Relaxed structures from a DFT study of vanadium (V, which isn't a vacancy) on Al's site in GaAlAs2 (P-4m2)

They can include metastable forms and reference structures, such as a clean host or a free molecule. Learned potentials proposed many of the starting structures, and made any amorphous part.

A periodic cell (Al11As24Ga12V, charge +2), relaxed in r2SCAN:
48
Lattice="-4.0142 -8.0284 -5.6691 4.0142 -8.0284 5.6691 -8.0284 4.0142 5.6691" pbc="T T T"
Al -6.041 -6.021 -2.793
V -2.016 -6.01 -2.812
As -2.011 -7.983 -1.465
As -2.016 -4.035 -1.456
As -2.007 -12.04 -1.413
As -6.032 -8.04 -1.432
As -6.039 -3.993 -1.42
Ga -4.066 -8.018 0.024
Ga -8.053 -4.068 -0.021
Ga -4.064 -4.03 0.021
As -4.003 -10.033 1.406
As -0.009 -10.017 1.427
As -8.021 -6.038 1.416
As -4.007 -6.025 1.431
As -0.004 -6.016 1.439
As -4.035 -2.011 1.409
As -0.023 -2.009 1.422
As 0.056 -14.041 1.469
As -8.116 -2.016 1.472
Al -6.013 -10.027 2.816
Al -2.017 -10.018 2.837
Al -10.032 -6.045 2.791
Al -6.02 -6.025 2.832
Al -2.031 -2.023 2.839
Al -2.012 -6.023 2.854
Al -6.019 -2.022 2.868
As -6.021 -12.034 4.226
As -6.014 -8.034 4.237
As -6.011 -4.032 4.245
As -2.003 -4.018 4.244
As -6.012 0.003 4.235
As -2.012 -8.036 4.263
As 1.998 -8.022 4.268
Ga -8.007 -7.967 5.645
Ga -8.008 3.972 5.64
Ga -4.027 -7.98 5.655
Ga -0.009 -8.025 5.682
Ga -7.985 -3.99 5.681
Ga -3.998 -4.01 5.663
Ga -0.003 -4.008 5.665
Ga -7.986 -0.016 5.674
Ga -4.015 -0.024 5.669
As -3.99 -6.011 7.092
As 0.026 -6.013 7.079
As -4.01 -2.018 7.09
Al -6.005 -5.984 8.464
Al -1.979 -6.022 8.498
Al -6.005 -2.005 8.499

A periodic cell (Al11As24Ga12V, atomic moments summing to 1.8 μB), relaxed in r2SCAN:
48
Lattice="-4.0142 -8.0284 -5.6691 4.0142 -8.0284 5.6691 -8.0284 4.0142 5.6691" pbc="T T T"
Al -6.024 -6.02 -2.833
V -2.003 -6.016 -2.811
As -2.01 -12.046 -1.424
As -2.012 -8.05 -1.409
As -6.026 -8.026 -1.424
As -6.025 -4.011 -1.424
As -2.011 -3.987 -1.407
Ga -4.025 -8.035 0.013
Ga -8.031 -4.021 -0.005
Ga -4.023 -4.004 0.011
Ga 0.005 -4.006 0.006
As 0 -14.049 1.425
As -4.018 -10.042 1.426
As -0.001 -10.04 1.424
As -8.028 -6.025 1.415
As -4.014 -6.02 1.423
As 0.001 -6.021 1.42
As -8.027 -2.007 1.415
As -4.015 -1.999 1.427
As -0.002 -1.999 1.423
Al -6.026 -10.035 2.836
Al -2.008 -10.035 2.835
Al -10.033 -6.028 2.827
Al -6.023 -6.019 2.832
Al -2.004 -6.016 2.832
Al -6.023 -2.007 2.838
Al -2.006 -2.003 2.838
As -6.026 -12.044 4.24
As -6.023 -8.026 4.239
As -2.003 -8.026 4.237
As 2.004 -8.023 4.248
As -6.02 -4.016 4.244
As -2.007 -4.011 4.242
As -6.023 0.002 4.243
Ga -8.027 -8.025 5.665
Ga -4.01 -8.024 5.657
Ga -0.002 -8.027 5.672
Ga -8.024 -4.021 5.672
Ga -4.012 -4.014 5.667
Ga -0.001 -4.014 5.668
Ga -4.017 -0.003 5.666
As -4.01 -6.021 7.083
As 0 -6.02 7.087
As -4.015 -2.009 7.087
Al -6.016 -6.01 8.495
Al -2.006 -6.022 8.502
Al -6.022 -2.006 8.498
Ga -4.016 -4.015 11.333

A periodic cell (Al11As24Ga12V, charge -2, atomic moments summing to 2.9 μB), relaxed in r2SCAN:
48
Lattice="-4.0142 -8.0284 -5.6691 4.0142 -8.0284 5.6691 -8.0284 4.0142 5.6691" pbc="T T T"
Al -6.01 -6.02 -2.862
Al -2.013 -9.984 -2.797
As -2.047 -12.029 -1.457
As -6.007 -8.007 -1.406
As -2.002 -8.013 -1.372
As -5.992 -4.03 -1.424
As -2.004 -4.049 -1.422
Ga -0.024 -16.024 0.004
Ga -0.043 -12.07 -0.02
Ga -3.982 -8.054 0.028
Ga -0.027 -8.069 0.026
Ga -8.029 -8.007 0.002
Ga -7.986 -3.984 0.007
Ga -3.966 -3.988 0.006
Ga -0.04 -3.975 0.002
As -0.052 -14.029 1.384
As 0.009 -10.09 1.435
As -8.033 -6.007 1.437
As -4.016 -6.014 1.424
As 0.014 -6.011 1.394
As -7.982 -1.987 1.396
As -3.995 -1.977 1.449
As 0.015 -1.969 1.433
As -4.031 -10.07 1.461
Al -1.993 -10.061 2.837
Al -6.014 -6.016 2.843
Al -1.986 -6.002 2.807
Al 1.991 -6.014 2.824
V -10.043 -2.046 2.787
Al -6.028 -1.992 2.823
Al -1.986 -1.973 2.847
Al -6.031 -10.054 2.862
Al 1.998 -10.091 2.861
As -6.031 -8.028 4.244
As -1.975 -8.011 4.195
As 2.006 -8.031 4.216
As -6.041 -4.004 4.248
As -2.014 -4.003 4.241
As -6.025 -12.059 4.263
As -6.035 0.008 4.256
Ga -3.98 -8.064 5.636
Ga 0.009 -8.028 5.664
Ga -4.03 -4.025 5.671
Ga -0.011 -4.019 5.677
As -4.034 -6.045 7.077
As -0.029 -6.029 7.093
As -4.014 -2.005 7.09
Al -2.035 -6.024 8.503

A periodic cell (Al11As24Ga12V, charge -4), relaxed in r2SCAN:
48
Lattice="-4.0142 -8.0284 -5.6691 4.0142 -8.0284 5.6691 -8.0284 4.0142 5.6691" pbc="T T T"
V -2.259 -6.023 -3.032
Al -2.024 -9.93 -2.795
Al -5.967 -6.051 -2.795
As -2.008 -12.011 -1.472
As -1.986 -7.839 -1.534
As -1.987 -4.199 -1.534
As -5.984 -8.047 -1.367
As -5.967 -4.045 -1.402
Ga -3.969 -12.073 0.031
Ga -3.877 -8.065 0.02
Ga -0.076 -8.053 -0.006
Ga -8.025 -8.008 0.008
Ga -7.974 -3.956 0.043
Ga -3.88 -4.013 -0.002
Ga -0.069 -3.975 -0.013
As -0.182 -14.103 1.236
As -0.002 -10.093 1.403
As -8.044 -6.017 1.439
As -4.015 -6.022 1.427
As 0.019 -6.013 1.389
As -4.011 -1.998 1.45
As -0.005 -1.976 1.436
As -4.009 -10.086 1.463
As -8.153 -2.028 1.549
Al 1.988 -10.162 2.844
Al -6.016 -10.064 2.848
Al -1.977 -10.094 2.845
Al -6.012 -6.021 2.833
Al -1.979 -6.029 2.808
Al 1.985 -6.03 2.84
Al -6.052 -1.997 2.814
Al -2 -1.981 2.858
As -6.001 -12.08 4.238
As 2.003 -8.096 4.169
As -5.997 -8.032 4.223
As -1.966 -8.045 4.209
As -6.032 -4.014 4.247
As -1.977 -4.024 4.247
As -6.034 -0.004 4.255
Ga -8.012 -8.034 5.639
Ga -8.029 3.94 5.609
Ga -3.959 -8.135 5.696
Ga 0.04 -8.046 5.672
Ga -4.015 -4.041 5.663
As -4.032 -6.054 7.073
As 0.008 -6.059 7.112
As -4.015 -2.016 7.091
Al -2.022 -6.047 8.492

A periodic cell (Al11As24Ga12V, charge -4, atomic moments summing to 2.2 μB), relaxed in r2SCAN:
48
Lattice="-4.0142 -8.0284 -5.6691 4.0142 -8.0284 5.6691 -8.0284 4.0142 5.6691" pbc="T T T"
Al -6.002 -6.028 -2.865
V -2.103 -6.021 -2.888
Al -2.021 -9.944 -2.806
As -2.04 -12.019 -1.483
As -5.993 -8.003 -1.4
As -1.983 -7.974 -1.385
As -1.972 -4.058 -1.396
As -5.969 -4.037 -1.434
Ga -3.997 -12.053 0.03
Ga -0.013 -8.072 0.048
Ga -8.014 -8.002 0.022
Ga -7.966 -3.974 0.017
Ga -3.938 -3.979 0.037
Ga -3.948 -8.041 0.056
Ga -0.009 -3.955 0.054
As -0.099 -14.061 1.327
As -0.004 -10.116 1.413
As -8.046 -5.998 1.436
As -4.025 -6.004 1.433
As 0.002 -6.012 1.399
As -8.048 -2.006 1.435
As -0.011 -1.931 1.443
As -4.032 -10.07 1.452
As -4.029 -1.966 1.462
Al -6.029 -10.055 2.847
Al -1.99 -10.074 2.827
Al 1.988 -10.125 2.845
Al -6.02 -6.013 2.84
Al -1.99 -6.003 2.812
Al 1.99 -6.017 2.812
Al -6.055 -1.988 2.829
Al -2.008 -1.961 2.852
As -6.015 -12.064 4.241
As 1.991 -8.056 4.176
As -6.011 -8.032 4.23
As -1.97 -8.027 4.186
As -6.027 -4.006 4.249
As -1.996 -4 4.235
As -6.027 0.012 4.258
Ga -8.052 -8.068 5.63
Ga -3.952 -8.082 5.669
Ga 0.024 -8.031 5.679
Ga -4.008 -4.026 5.687
As -4.048 -6.048 7.076
As -0.039 -6.037 7.094
As -4.02 -2.004 7.086
Al -2.039 -6.032 8.491
Ga -4.036 -3.999 11.302

A periodic cell (Al11As24Ga12V, charge -4, atomic moments summing to 2.9 μB), relaxed in r2SCAN:
48
Lattice="-4.0142 -8.0284 -5.6691 4.0142 -8.0284 5.6691 -8.0284 4.0142 5.6691" pbc="T T T"
Al -5.974 -6.034 -2.895
Al -2.022 -9.943 -2.799
As -2.059 -12.032 -1.488
As -5.977 -8.004 -1.419
As -1.99 -8.017 -1.371
As -5.989 -4.046 -1.449
As -2 -4.023 -1.406
Ga -0.046 -16.016 0.014
Ga -0.043 -12.109 -0.029
Ga -7.995 -8.001 0.008
Ga -7.989 -3.979 0.009
Ga -3.977 -3.979 0.003
Ga -0.026 -3.945 0.013
Ga -3.941 -8.055 0.057
Ga -0.028 -8.076 0.053
As 0.01 -14.052 1.393
As -0.001 -10.119 1.418
As -8.049 -5.991 1.44
As -4.028 -5.991 1.425
As 0.009 -5.997 1.375
As -8.014 -2.015 1.403
As -4.043 -10.095 1.459
As -4.021 -1.982 1.458
As 0.002 -1.942 1.452
Al -1.99 -10.067 2.822
Al -6.022 -6.011 2.841
Al -1.982 -6.011 2.791
Al 1.983 -6.031 2.807
V -10.019 -2.024 2.831
Al -6.054 -2 2.821
Al -1.997 -1.964 2.84
Al -6.033 -10.068 2.866
Al 1.975 -10.089 2.859
As -6.013 -8.032 4.239
As -1.95 -8.02 4.174
As 1.986 -8.037 4.187
As -2.035 -4.007 4.228
As -6.026 0.012 4.242
As -6.038 -12.064 4.278
As -6.055 -4.005 4.253
Ga -3.934 -8.072 5.666
Ga 0.038 -8.019 5.687
Ga -4.051 -4.029 5.685
Ga -0.024 -4.025 5.664
As -4.053 -6.034 7.092
As -0.034 -6.008 7.098
As -4.021 -2.014 7.092
Al -2.036 -6.008 8.503

A periodic cell (Al11As24Ga12V, charge -3, atomic moments summing to 3.3 μB), relaxed in r2SCAN:
48
Lattice="-4.0142 -8.0284 -5.6691 4.0142 -8.0284 5.6691 -8.0284 4.0142 5.6691" pbc="T T T"
Al -5.967 -6.031 -2.888
Al -2.02 -9.967 -2.79
As -2.039 -12.038 -1.462
As -6.004 -8.006 -1.403
As -2.011 -8.021 -1.373
As -5.974 -4.045 -1.448
As -2 -4.027 -1.399
Ga -0.037 -12.111 0.006
Ga -3.977 -8.059 0.038
Ga -0.039 -8.068 0.029
Ga -8.03 -7.997 0.006
Ga -7.983 -3.979 -0.011
Ga -3.966 -3.977 0.01
Ga -0.036 -3.952 0.015
As 0.031 -14.073 1.407
As 0.007 -10.102 1.424
As -8.045 -5.993 1.438
As -4.023 -6.01 1.425
As 0.012 -6.001 1.376
As -7.986 -1.998 1.373
As -4.037 -10.08 1.462
As -4.008 -1.965 1.46
As 0.012 -1.95 1.45
Al -1.988 -10.067 2.828
Al -6.023 -6.018 2.843
Al -1.982 -6.001 2.794
Al 1.98 -6.018 2.819
V -9.979 -2.022 2.827
Al -6.051 -1.983 2.818
Al -1.989 -1.967 2.845
Al -6.035 -10.059 2.868
Al 1.98 -10.1 2.865
As -6.031 -8.03 4.247
As -1.977 -8.011 4.181
As 1.976 -8.038 4.192
As -6.052 -3.999 4.242
As -2.019 -4.003 4.235
As -6.036 -12.065 4.267
As -6.04 0.014 4.254
Ga -3.974 -8.058 5.644
Ga 0.002 -8.023 5.661
Ga 3.962 -7.995 5.669
Ga -4.04 -4.027 5.671
Ga -0.006 -4.027 5.67
As -4.044 -6.04 7.087
As -0.018 -6.03 7.096
As -4.02 -2.005 7.09
Al -2.03 -6.02 8.501

A periodic cell (Al11As24Ga12V, charge -1, atomic moments summing to 2.4 μB), relaxed in r2SCAN:
48
Lattice="-4.0142 -8.0284 -5.6691 4.0142 -8.0284 5.6691 -8.0284 4.0142 5.6691" pbc="T T T"
Al -1.991 -10.004 -2.811
Al -6.081 -6.019 -2.841
As -2.023 -12.036 -1.441
As -6.017 -8.02 -1.419
As -1.986 -7.996 -1.427
As -6.011 -4.018 -1.422
As -1.984 -4.046 -1.428
Ga -0.031 -12.038 -0.002
Ga -8.022 -8.021 0.006
Ga -3.983 -8.037 -0.008
Ga -0.015 -8.047 -0.001
Ga -8.002 -3.995 0.018
Ga -3.973 -4.002 -0.011
Ga -0.013 -3.991 0.004
As -0.142 -14.047 1.373
As -4.023 -10.041 1.432
As -0.001 -10.049 1.433
As -8.016 -6.019 1.43
As -4.01 -6.021 1.417
As 0.008 -6.02 1.41
As -3.972 -1.999 1.427
As 0.029 -1.986 1.431
As -7.95 -2.012 1.452
V -10.098 -2.005 2.725
Al -2.008 -10.044 2.838
Al -6.007 -6.023 2.843
Al -1.996 -6.016 2.822
Al 1.999 -6.019 2.827
Al -5.97 -2.004 2.839
Al -1.975 -1.991 2.838
Al 1.995 -10.066 2.857
Al -6.024 -10.037 2.853
As -2.004 -8.023 4.231
As 1.989 -8.031 4.226
As -2.006 -4.01 4.24
As -6.024 -12.043 4.264
As -6.022 -8.028 4.262
As -6.016 -4.015 4.253
As -6.018 0.001 4.257
Ga -3.992 -8.059 5.686
Ga -0.003 -8.029 5.672
Ga 3.984 -8.026 5.662
Ga -4.012 -4.022 5.675
Ga -0.004 -4.012 5.671
As -4.033 -6.029 7.093
As -0.056 -6.021 7.089
As -4.011 -2.008 7.095
Al -2.04 -6.021 8.52

A periodic cell (Al11As24Ga12V, charge +1, atomic moments summing to 1 μB), relaxed in r2SCAN:
48
Lattice="-4.0142 -8.0284 -5.6691 4.0142 -8.0284 5.6691 -8.0284 4.0142 5.6691" pbc="T T T"
Al -6.01 -6.02 -2.82
As -2.002 -12.035 -1.427
As -6.026 -8.033 -1.437
As -2.008 -7.998 -1.415
As -6.032 -4.002 -1.434
As -2.016 -4.027 -1.411
Ga -4.007 -12.037 -0.007
Ga -4.05 -8.025 0.016
Ga -8.035 -4.055 -0.016
Ga -4.05 -4.016 0.01
As 0.053 -14.039 1.423
As -4.01 -10.038 1.414
As 0.001 -10.021 1.423
As -8.021 -6.04 1.416
As -4.006 -6.019 1.422
As 0.007 -6.019 1.421
As -8.078 -2.011 1.401
As -4.033 -2.004 1.415
As -0.011 -2.009 1.424
Al -6.017 -10.03 2.825
Al -2.009 -10.024 2.83
Al -10.028 -6.019 2.81
Al -6.015 -6.024 2.829
Al -2.001 -6.019 2.834
V -10.023 -1.998 2.849
Al -6.034 -2.013 2.842
Al -2.022 -2.015 2.834
As -6.021 -12.037 4.236
As -6.015 -8.029 4.239
As -2.001 -8.027 4.242
As -6.003 -4.021 4.236
As -1.995 -4.016 4.237
As -6.01 0.001 4.233
As 2.003 -8.029 4.25
Ga -8.013 -7.988 5.652
Ga -4.01 -7.988 5.651
Ga -0.003 -8.026 5.673
Ga -7.991 -4.003 5.668
Ga -3.995 -4.011 5.659
Ga -7.994 -0.005 5.67
Ga -4.011 -0.014 5.66
Ga -8.018 3.989 5.652
As -3.99 -6.008 7.092
As 0.03 -6.016 7.081
As -4.007 -2.012 7.081
Al -6.005 -6.014 8.478
Al -1.98 -6.02 8.5
Al -6.006 -2.005 8.492

A periodic cell (Al23As48Ga24V, charge +1, atomic moments summing to 1.1 μB), relaxed in r2SCAN:
96
Lattice="8.0284 0 -11.3381 4.0142 12.0426 -5.6691 8.0284 4.0142 11.3381" pbc="T T T"
As 10.029 8.028 -12.756
As 10.024 12.04 -12.762
As 14.045 12.079 -12.743
Ga 12.033 8.04 -11.342
Ga 12.009 12.051 -11.324
As 8.077 2.009 -9.924
As 8.026 6.026 -9.914
As 12.051 6.032 -9.913
As 8.025 10.039 -9.918
As 12.046 10.04 -9.913
As 16.06 14.051 -9.904
Al 6.033 2.007 -8.489
V 10.044 2.003 -8.501
Al 10.036 6.01 -8.517
Al 10.029 10.028 -8.508
Al 14.053 10.034 -8.502
Al 14.051 14.048 -8.493
As 6.014 4.019 -7.095
As 10.037 3.963 -7.074
As 6.018 8.029 -7.09
As 10.037 8.009 -7.09
As 14.049 8.028 -7.09
As 6.015 12.042 -7.101
As 10.035 12.04 -7.093
As 14.047 12.039 -7.089
Ga 7.994 4.014 -5.653
Ga 12.072 4.01 -5.652
Ga 8.024 8.028 -5.675
Ga 12.045 8.026 -5.671
Ga 8.021 12.015 -5.689
Ga 12.04 12.043 -5.671
Ga 16.052 12.043 -5.669
As 4.01 2.012 -4.253
As 12.044 10.037 -4.251
As 16.055 10.037 -4.25
As 16.047 14.053 -4.25
As 8.028 2.011 -4.235
As 4.01 6.025 -4.247
As 8.034 6.026 -4.247
As 12.041 6.024 -4.244
As 4.005 10.035 -4.243
As 8.03 10.034 -4.243
As 12.021 14.053 -4.249
Al 6.007 2.01 -2.834
Al 6.016 6.033 -2.842
Al 10.037 6.016 -2.829
Al 14.055 6.018 -2.837
Al 6.017 10.04 -2.846
Al 10.042 10.027 -2.837
Al 14.052 10.036 -2.837
Al 18.059 10.044 -2.842
Al 14.039 14.044 -2.835
Al 18.051 14.044 -2.834
As 2.003 4.017 -1.431
As 6.02 4.022 -1.423
As 10.033 4.014 -1.415
As 14.046 4.015 -1.421
As 6.019 8.041 -1.417
As 10.034 8.026 -1.42
As 14.045 8.025 -1.422
As 10.039 12.038 -1.427
As 14.045 12.04 -1.422
Ga 8.025 4.017 0.002
Ga 12.041 4.016 0.001
Ga 4.008 4.052 -0.021
Ga 8.03 8.027 -0.001
Ga 12.041 8.031 0
Ga 16.057 8.054 -0.016
Ga 8.057 12.046 0.014
Ga 12.046 12.041 0
Ga 16.05 12.048 -0.002
As 3.97 2.014 1.399
As 8.04 6.025 1.421
As 12.065 6.026 1.42
As 8.027 10.037 1.421
As 12.041 10.038 1.42
As 12.044 14.055 1.415
Al 6.009 2.006 2.847
Al 6.034 6.025 2.834
Al 10.05 6.022 2.836
Al 10.039 10.038 2.833
Al 14.044 10.039 2.832
Al 10.05 14.045 2.838
Al 14.046 14.042 2.828
As 6.026 4.017 4.245
As 10.035 4.012 4.241
As 10.033 8.031 4.245
As 10.031 12.042 4.251
Ga 8.036 4.018 5.666
Ga 12.03 4.014 5.67
Ga 8.027 8.031 5.665
Ga 12.033 8.034 5.667
Ga 12.039 12.04 5.666
Ga 12.042 16.032 5.655
As 8.026 6.026 7.087
Al 10.032 6.021 8.494

A periodic cell (Al23As48Ga24V, atomic moments summing to 1.8 μB), relaxed in r2SCAN:
96
Lattice="8.0284 0 -11.3381 4.0142 12.0426 -5.6691 8.0284 4.0142 11.3381" pbc="T T T"
Al 10.037 10.037 -14.174
As 10.034 8.03 -12.761
As 10.036 12.043 -12.762
As 14.05 12.031 -12.75
Ga 8.028 8.027 -11.337
Ga 12.041 8.028 -11.341
Ga 8.029 12.041 -11.339
Ga 12.038 12.039 -11.332
As 8.026 2.007 -9.922
As 8.03 6.019 -9.918
As 12.045 6.019 -9.922
As 8.03 10.035 -9.917
As 12.046 10.03 -9.915
As 16.059 14.047 -9.917
V 10.04 2.01 -8.497
Al 6.024 6.021 -8.505
Al 10.039 6.027 -8.507
Al 10.037 10.032 -8.506
Al 14.052 10.034 -8.502
As 6.022 4.014 -7.093
As 10.035 4.029 -7.08
As 6.019 8.029 -7.094
As 10.034 8.03 -7.088
As 14.051 8.028 -7.089
As 6.019 12.042 -7.095
As 10.037 12.038 -7.095
As 14.052 12.043 -7.092
Ga 4.015 4.014 -5.671
Ga 8.023 4.015 -5.661
Ga 12.048 4.016 -5.666
Ga 4.014 8.028 -5.667
Ga 8.025 8.032 -5.672
Ga 12.042 8.029 -5.67
Ga 8.028 12.038 -5.675
Ga 12.043 12.045 -5.673
Ga 16.058 12.041 -5.671
As 12.042 10.039 -4.251
As 4.017 2.007 -4.248
As 8.029 2.006 -4.243
As 4.015 6.019 -4.248
As 8.033 6.027 -4.247
As 12.044 6.023 -4.247
As 4.016 10.036 -4.247
As 8.034 10.034 -4.248
As 16.057 10.036 -4.247
As 12.048 14.049 -4.248
As 16.059 14.048 -4.249
Al 2.01 2.009 -2.836
Al 6.021 2.006 -2.834
Al 10.039 2.007 -2.835
Al 2.008 6.023 -2.836
Al 6.024 6.023 -2.839
Al 10.038 6.022 -2.832
Al 14.052 6.021 -2.835
Al 6.025 10.031 -2.836
Al 10.039 10.036 -2.834
Al 14.048 10.04 -2.839
Al 10.042 14.05 -2.834
Al 14.054 14.05 -2.835
As 2.007 4.017 -1.424
As 6.027 4.017 -1.428
As 10.036 4.014 -1.422
As 14.047 4.012 -1.426
As 6.023 8.026 -1.422
As 10.034 8.03 -1.421
As 14.045 8.032 -1.428
As 10.039 12.042 -1.421
As 14.052 12.044 -1.423
Ga 4.019 4.013 -0.009
Ga 8.029 4.014 0.001
Ga 12.042 4.014 -0.001
Ga 8.028 8.023 0.001
Ga 12.041 8.029 0
Ga 16.052 8.031 -0.008
Ga 8.034 12.038 0.005
Ga 12.044 12.04 -0.001
As 4.024 2.005 1.415
As 8.028 6.019 1.425
As 12.04 6.02 1.42
As 8.031 10.03 1.424
As 12.044 10.034 1.422
As 12.043 14.048 1.42
Al 6.02 6.022 2.834
Al 10.036 6.021 2.835
Al 14.048 6.021 2.831
Al 10.038 10.035 2.836
Al 10.036 14.047 2.832
Al 14.05 14.05 2.832
As 6.025 4.016 4.246
As 10.037 4.015 4.246
As 10.036 8.029 4.247
As 10.038 12.043 4.247
Ga 8.029 4.015 5.668
Ga 8.029 8.029 5.67
Ga 12.038 16.053 5.663
As 8.03 6.021 7.091

A periodic cell (Al23As48Ga24V, charge -1, atomic moments summing to 2.4 μB), relaxed in r2SCAN:
96
Lattice="8.0284 0 -11.3381 4.0142 12.0426 -5.6691 8.0284 4.0142 11.3381" pbc="T T T"
Al 10.036 6.016 -14.154
Al 10.049 10.042 -14.165
As 10.044 12.049 -12.754
As 14.067 12.073 -12.779
As 10.038 8.031 -12.75
Ga 12.086 12.032 -11.357
Ga 8.03 8.022 -11.324
Ga 12.048 8.023 -11.325
Ga 8.04 12.043 -11.334
As 7.874 2.009 -9.966
As 8.029 6.016 -9.907
As 12.031 6.014 -9.912
As 8.024 10.037 -9.909
As 12.044 10.032 -9.911
As 16.053 14.042 -9.934
V 9.974 2.008 -8.635
Al 6.021 6.019 -8.497
Al 10.033 6.002 -8.474
Al 6.019 10.047 -8.488
Al 10.04 10.032 -8.505
Al 14.054 10.029 -8.504
As 6.027 4.013 -7.086
As 10.049 3.983 -7.108
As 6.022 8.031 -7.084
As 10.03 8.032 -7.089
As 14.043 8.027 -7.083
As 10.042 12.042 -7.104
As 14.056 12.043 -7.098
As 6.023 12.05 -7.068
Ga 4.025 4.014 -5.662
Ga 8.068 4.02 -5.686
Ga 12.017 4.023 -5.68
Ga 4.014 8.037 -5.659
Ga 8.031 8.038 -5.657
Ga 12.033 8.025 -5.663
Ga 16.058 12.04 -5.669
Ga 8.054 12.072 -5.652
Ga 12.046 12.054 -5.68
As 8.03 2.004 -4.262
As 12.034 10.047 -4.26
As 16.081 14.055 -4.253
As 4.015 2.007 -4.238
As 4.009 6.023 -4.241
As 8.027 6.025 -4.247
As 12.045 6.025 -4.238
As 4.023 10.043 -4.241
As 8.026 10.046 -4.244
As 16.058 10.035 -4.24
As 12.092 14.05 -4.245
Al 10.035 2.006 -2.851
Al 2.009 2.01 -2.818
Al 6.034 2.009 -2.841
Al 6.025 6.024 -2.837
Al 10.033 6.029 -2.836
Al 14.044 6.029 -2.829
Al 10.032 10.046 -2.836
Al 6.027 10.055 -2.806
Al 14.035 10.053 -2.847
Al 10.087 14.05 -2.836
Al 14.084 14.053 -2.832
As 2.007 4.012 -1.398
As 6.024 4.018 -1.432
As 10.029 4.014 -1.432
As 14.031 4.001 -1.446
As 6.017 8.025 -1.422
As 10.023 8.037 -1.422
As 14.031 8.052 -1.44
As 10.037 12.045 -1.415
As 14.054 12.048 -1.415
Ga 4.036 3.987 0.02
Ga 8.026 4.008 -0.004
Ga 12.033 4.023 -0.009
Ga 16.024 4.018 -0.008
Ga 8.018 8.026 0.006
Ga 12.03 8.029 -0.004
Ga 16.025 8.028 -0.004
Ga 8.004 12.026 -0.014
Ga 12.038 12.039 0.002
As 4.1 2.007 1.447
As 8 6.014 1.422
As 11.982 6.024 1.422
As 8.038 10.027 1.433
As 12.042 10.031 1.427
As 12.044 14.051 1.425
Al 6.002 6.014 2.842
Al 9.996 6.02 2.84
Al 13.986 6.024 2.83
Al 10.037 10.028 2.845
Al 10.019 14.04 2.817
As 10.037 12.042 4.25
As 6.022 4.011 4.256
As 10.039 4.015 4.256
As 10.038 8.025 4.26
Ga 8.025 4.02 5.673
Ga 8.025 8.028 5.674
As 8.03 6.024 7.103

A periodic cell (Al23As48Ga24V, charge +1, atomic moments summing to 1 μB), relaxed in r2SCAN:
96
Lattice="8.0284 0 -11.3381 4.0142 12.0426 -5.6691 8.0284 4.0142 11.3381" pbc="T T T"
As 10.03 8.032 -12.762
As 10.03 12.039 -12.76
As 14.053 12.087 -12.747
Ga 12.034 8.038 -11.344
Ga 12.015 12.051 -11.323
As 8.072 2.01 -9.925
As 8.022 6.025 -9.916
As 12.051 6.029 -9.916
As 8.027 10.035 -9.918
As 12.044 10.037 -9.916
As 16.063 14.049 -9.901
Al 6.029 2.008 -8.484
V 10.038 2.011 -8.503
Al 10.036 6.017 -8.523
Al 10.03 10.026 -8.508
Al 14.049 10.042 -8.5
As 6.017 4.021 -7.091
As 10.038 3.976 -7.077
As 6.015 8.03 -7.091
As 10.036 8.012 -7.088
As 14.05 8.032 -7.094
As 6.017 12.041 -7.1
As 10.035 12.038 -7.091
As 14.045 12.046 -7.088
Ga 8.021 8.025 -5.677
Ga 12.047 8.024 -5.672
Ga 8.021 12.013 -5.687
Ga 12.04 12.038 -5.667
Ga 16.052 12.041 -5.67
Ga 7.998 4.013 -5.65
Ga 12.075 4.009 -5.648
As 4.008 2.008 -4.255
As 4.013 6.021 -4.25
As 12.021 14.049 -4.254
As 8.023 2.01 -4.234
As 8.029 6.026 -4.244
As 12.04 6.023 -4.244
As 4.004 10.032 -4.243
As 8.032 10.029 -4.246
As 12.043 10.028 -4.249
As 16.056 10.036 -4.249
As 16.041 14.046 -4.248
Al 6.018 10.044 -2.851
Al 6.004 2.007 -2.833
Al 10.037 2.009 -2.826
Al 6.014 6.033 -2.837
Al 10.035 6.017 -2.83
Al 14.057 6.018 -2.84
Al 10.041 10.029 -2.835
Al 14.052 10.036 -2.838
Al 18.061 10.045 -2.842
Al 14.035 14.049 -2.833
Al 18.049 14.049 -2.837
As 2.004 4.018 -1.433
As 6.025 4.019 -1.424
As 10.035 4.015 -1.416
As 14.044 4.019 -1.42
As 6.022 8.048 -1.418
As 10.038 8.026 -1.422
As 14.042 8.024 -1.426
As 10.035 12.038 -1.426
As 14.047 12.041 -1.425
Ga 4.009 4.049 -0.022
Ga 8.028 4.02 0.003
Ga 12.041 4.011 0.005
Ga 8.033 8.026 -0.001
Ga 12.042 8.031 0.002
Ga 16.054 8.056 -0.02
Ga 8.059 12.044 0.024
Ga 12.046 12.041 -0.003
Ga 16.052 12.048 -0.004
As 3.971 2.01 1.407
As 8.041 6.024 1.424
As 12.065 6.022 1.419
As 8.025 10.029 1.425
As 12.041 10.039 1.419
As 12.043 14.048 1.416
Al 6.015 2.007 2.849
Al 6.033 6.029 2.833
Al 10.052 6.024 2.837
Al 10.038 10.041 2.834
Al 14.043 10.041 2.833
Al 10.051 14.048 2.842
Al 14.047 14.043 2.828
As 6.024 4.02 4.242
As 10.033 4.015 4.243
As 10.029 8.033 4.243
As 10.032 12.043 4.249
Ga 8.032 4.013 5.667
Ga 12.032 4.012 5.668
Ga 8.025 8.032 5.668
Ga 12.03 8.031 5.665
Ga 12.037 12.04 5.667
Ga 12.041 16.031 5.655
As 8.029 6.021 7.083
Al 10.032 6.022 8.495
